| crystal | symmetry | case | theory | remark | total magnetic moment per atom [μB per atom] | observed |
|---|---|---|---|---|---|---|
| MgV2S4 | C2/m | on the lattice of MgV2Se4 | SOGGA | - | 0.05 | - |
| NiC2N2SeS | Cm | -1.5% uniaxial strain along [010] | rVV10 | - | 0.29 | - |
| MnAlPb intermetallic | Pnma, No. 62 | - | SCAN | - | 1.15 | - |
| Co3Pt6Ni2Pd intermetallic | P-1, No. 2 | - | r2SCAN | - | 0.82 | - |
| calcium ruthenium lead oxide (CaRuPb2O6) | R-3, No. 148 | - | PBEsol | - | 0.14 | - |
| Ir2CrGaO8 | Immm | - | PBEsol | - | 0.10 | - |
| Co2CrS4 | P-42m | - | vdW-DF-cx | - | 0.25 | - |
| manganese iron silicide (MnFeSi8) | Cmmm, No. 65 | - | PBEsol | - | 0.04 | - |
| Ni2Co3Pd intermetallic | P-6m2, No. 187 | -1.5% (11-20) biaxial strain, out-of-plane dimension fixed | HSE06 | doubtful: the run may have ended in a false, metastable or unconverged electronic or spin state | 1.32 | - |
| Fe5Ga intermetallic | Cmmm, No. 65 | +0.8% (001) biaxial strain | HSE06 | - | 2.38 | - |
| GdOH | P4/nmm | - | PBEsol+SOC | - | 2.32 | - |
| gold chromium sulfide (AuCrS2) | R-3m, No. 166 | -2% (10-10) biaxial strain | r2SCAN+rVV10 | - | 0.00 | - |
| chromium iron boride (CrFeB2) | Amm2, No. 38 | - | SCAN | - | 0.70 | - |
| Heusler Co2MnGa | Fm-3m | +1.5% uniaxial strain along [111] | HSE06 | - | 1.88 | unstrained Co2MnGa (cubic Heusler, Fm-3m): saturation moment per atom 1.01 μB |
| CaMn2Bi2 intermetallic | I4/mmm, No. 139 | at 0.5 GPa | HSE06 | - | 0.00 | - |
| V4Fe3Co3Al2 intermetallic | I4/mmm, No. 139 | - | LDA | - | 0.29 | - |